DFT results

LiSrFeF$_6$ (lithium strontium iron fluoride) [P2$_1$/c, no. 14]
functional: r²SCAN+U shifted to the HSE06 gap
refractive index in the long-wavelength limit: 1.48
high-frequency relative permittivity: 2.19
589 nm refractive index: 1.49
zero-frequency electronic birefringence Δn(0): 0.013
optical anisotropy Δn (589 nm): 0.014
V$_d$: 58

Eu$_2$BrClF$_2$ [P4mm, no. 99]
functional: r2SCAN meta-GGA
effective mass of electrons: 0.63 m_e

CsAg$_2$TcCl$_8$ (cesium silver technetium chloride) [P$\bar{1}$, no. 2]
functional: r²SCAN+rVV10
average atomic basin volume of cesium from Bader analysis: 37.7 Å^3
average atomic basin volume of silver from Bader analysis: 19.4 Å^3
average atomic basin volume of technetium from Bader analysis: 12.2 Å^3
average atomic basin volume of chlorine from Bader analysis: 28.8 Å^3

LiMgInF6 [P42nm]
functional: r2SCAN meta-GGA
in-plane electron effective mass m*$_{ab}$: 0.65 m_e
electron effective mass along c: 0.63 m_e

NaSCN [Pnma]
functional: r2SCAN meta-GGA
K$_0$: 17 GPa

MoMnIrGe (molybdenum manganese iridium germanide) [F$\bar{4}$3m, no. 216]
functional: r2SCAN meta-GGA
spectral position of the reflectivity minimum: 660 nm
reflectivity at the dip wavelength: 50 %

La$_{14}$YSc intermetallic [P4/mmm, no. 123]
functional: r2SCAN meta-GGA
11 component of the elastic stiffness tensor in Voigt notation: 42.4 GPa
12 component of the elastic stiffness tensor in Voigt notation: 12.2 GPa
13 component of the elastic stiffness tensor in Voigt notation: 20.1 GPa
33 component of the elastic stiffness tensor in Voigt notation: 31.4 GPa
44 component of the elastic stiffness tensor in Voigt notation: 17.9 GPa
66 component of the elastic stiffness tensor in Voigt notation: 7.1 GPa

Ti$_4$Nb$_2$In$_3$ intermetallic [C2/m, no. 12]
functional: r2SCAN meta-GGA
mean atomic volume: 18.9 Å3/atom

CrMn$_2$Co intermetallic [Fm$\bar{3}$m, no. 225]
functional: r2SCAN meta-GGA
enthalpy of formation: -0.17 eV per atom

Co8Au [I4/mmm]
functional: r²SCAN + spin-orbit coupling
μ$_{orb}$ of Au (spins ∥ c): 0.039 μ_B
gold orbital moment m$_{orb}$ for S ∥ a: 0.040 μ_B

Sc$_4$Cu$_2$GaAl intermetallic [R$\bar{3}$m, no. 166]
functional: r2SCAN meta-GGA
free-carrier plasma energy without interband screening: 3.08 eV
ħω of the lowest plasmon: 13.76 eV
absorptance averaged over the solar spectrum in the opaque limit: 49 %
visible light transmittance of a 10 nm film: 30 %
width of the photon-energy range with hyperbolic dispersion: 0.00 eV
average interband ε₂ between 800 and 2500 nm: 22

La$_9$Ru$_4$In$_5$ intermetallic [I4/mmm, no. 139]
functional: r2SCAN meta-GGA
average partial charge on lanthanum by Bader partitioning: 1.10 e
average partial charge on ruthenium by Bader partitioning: -1.36 e
average partial charge on indium by Bader partitioning: -0.89 e

Mg$_2$PtSi (magnesium platinum silicide) [P6$_3$/mmc, no. 194]
functional: r2SCAN meta-GGA
DOS(E$_F$) (with SOC): 0.20 per eV per atom
cohesive energy E$_c$ including the spin-orbit interaction: 3.96 eV per atom

Ba$_2$Pd$_4$GaSb$_3$ (barium palladium gallium antimonide) [P$\bar{4}$m2, no. 115]
functional: r2SCAN meta-GGA
free-carrier plasma energy without interband screening: 4.11 eV
unscreened plasma energy (minimum over polarisation directions): 2.79 eV
ħω of the lowest plasmon: 11.93 eV
plasmonic quality factor −ε$_1$/ε$_2$ at 633 nm: 0.62
absorptance averaged over the solar spectrum in the opaque limit: 42 %
visible light transmittance of a 10 nm film: 51 %

Ta$_6$W$_5$Ir intermetallic [Immm, no. 71]
functional: r2SCAN meta-GGA
enthalpy of formation: -0.24 eV per atom

Ti$_5$RhIr$_4$ intermetallic [P4/mmm, no. 123]
functional: r2SCAN meta-GGA
bare plasma frequency ω$_{pl}$: 5.37 eV
rms electron group velocity at E$_F$: 4.20 ×10⁵ m/s
product of resistivity and mean free path: 7.93 ×10⁻¹⁶ Ω m²
lowest free-carrier plasma energy: 4.83 eV
Drude plasma energy (maximum over directions): 6.30 eV
resistivity–mean free path product along the best axis: 6.51 ×10⁻¹⁶ Ω m²

Ag2V2O7 [C2/m]
functional: r2SCAN meta-GGA
average partial charge on silver by Bader partitioning: 1.12 e
average partial charge on vanadium by Bader partitioning: 2.27 e
average partial charge on oxygen by Bader partitioning: -0.97 e

YCo2B2 [P-1]
functional: r2SCAN meta-GGA
average partial charge on yttrium by Bader partitioning: 1.76 e
average partial charge on cobalt by Bader partitioning: -0.31 e
average partial charge on boron by Bader partitioning: -0.57 e

NiSnTaO$_6$ (nickel tin tantalum oxide) [P4$_2$nm, no. 102]
functional: r²SCAN+U
distance to the convex hull: 105 meV per atom
mass per unit volume: 7.49 g/cc
formation energy with SOC: -2.083 eV per atom

AgTeSe2 [P4/mmm]
functional: r²SCAN+rVV10
ε$_2$^inter(3 eV): 2.4
ε$_2$^inter(5 eV): 4.7

K3DyHo2O6 [C2/m]
functional: r2SCAN meta-GGA
effective electron mass at 10° to the ab-plane normal: 0.66 m_e
m$_e$* perpendicular to that axis: 0.67 m_e

BaIrGa$_3$ intermetallic [Imma, no. 74]
functional: r2SCAN meta-GGA
free-carrier plasma energy without interband screening: 1.88 eV
unscreened plasma energy (minimum over polarisation directions): 1.82 eV
ħω of the lowest plasmon: 12.40 eV
absorptance averaged over the solar spectrum in the opaque limit: 49 %
visible light transmittance of a 10 nm film: 21 %
width of the photon-energy range with hyperbolic dispersion: 0.00 eV

Tl3Tb2DySe6 [C2/m]
functional: r²SCAN+rVV10
DOS effective mass m$_d$* of the conduction band: 3.4 m_e
N$_c$ at 300 K: 1.6e+20 cm⁻³
energy separation to the next conduction band: 0.06 eV
hole effective mass m$_h$*: 0.28 m_e
density of states effective mass of holes: 0.30 m_e
300 K effective density of valence-band states N$_V$: 4.2e+18 cm⁻³

CuPtO$_4$ (copper platinum oxide) [P2$_1$/c, no. 14]
functional: r²SCAN+U
N(E$_F$): 0.19 per eV per atom

Y6C2O3N [C2/m]
functional: r2SCAN meta-GGA
main component V$_{zz}$ of the EFG tensor at C: 0.36 ×10²¹ V/m²
asymmetry parameter η of the C EFG tensor: 0.01
main component V$_{zz}$ of the EFG tensor at N: 0.98 ×10²¹ V/m²
asymmetry parameter η of the N EFG tensor: 0.02
N quadrupolar coupling constant C$_Q$ (absolute value): 0.486 MHz
highest zero-field quadrupole resonance frequency of the N nuclei: 0.367 MHz

Cu$_2$FeGeS$_4$ [Pmn2$_1$, no. 31]
functional: r2SCAN meta-GGA
11 component of the elastic stiffness tensor in Voigt notation: 135 GPa
12 component of the elastic stiffness tensor in Voigt notation: 58.4 GPa
13 component of the elastic stiffness tensor in Voigt notation: 47.7 GPa
22 component of the elastic stiffness tensor in Voigt notation: 126 GPa
23 component of the elastic stiffness tensor in Voigt notation: 49.9 GPa
33 component of the elastic stiffness tensor in Voigt notation: 159 GPa

SrZrSiO5 [C2/c]
functional: r2SCAN meta-GGA
44 component of the elastic stiffness tensor in Voigt notation: 35.0 GPa
55 component of the elastic stiffness tensor in Voigt notation: 84.8 GPa
66 component of the elastic stiffness tensor in Voigt notation: 53.5 GPa
15 component of the elastic stiffness tensor in Voigt notation: 47.8 GPa
25 component of the elastic stiffness tensor in Voigt notation: 6.1 GPa
35 component of the elastic stiffness tensor in Voigt notation: -17.6 GPa

Sc2PtGa [P21/m]
functional: r2SCAN meta-GGA
main component V$_{zz}$ of the EFG tensor at Ga: 9.28 ×10²¹ V/m²
asymmetry parameter η of the Ga EFG tensor: 0.06
Ga quadrupolar coupling constant C$_Q$ (absolute value): 38.4 MHz
highest zero-field quadrupole resonance frequency of the Ga nuclei: 19.2 MHz

YVMnSi$_2$ (yttrium vanadium manganese silicide) [I$\bar{4}$m2, no. 119]
functional: r2SCAN meta-GGA
net magnetization: 0.11 T
electron spin polarisation at ε$_F$: -38 %

MgNiPt$_6$ intermetallic [P4/mmm, no. 123]
functional: r2SCAN meta-GGA
Ni quadrupolar coupling constant C$_Q$ (absolute value): 35.8 MHz
highest zero-field quadrupole resonance frequency of the Ni nuclei: 18.0 MHz

Rh$_3$SnTe$_5$ (rhodium tin telluride) [P2/m, no. 10]
functional: r2SCAN meta-GGA
Te 5s orbital occupancy per atom: 1.8
DOS-weighted average of E − E$_F$ over occupied Te 5s states: -12.34 eV
Te 5p orbital occupancy per atom: 4.0
DOS-weighted average of E − E$_F$ over occupied Te 5p states: -4.17 eV

RhSeCl [P3m1, no. 156]
functional: r²SCAN+rVV10
mean atomic volume: 20.6 Å3/atom